Computed values

Li2CaHgAl6Si6O24 (P-3); r2SCAN; bulk elastic modulus 94 GPa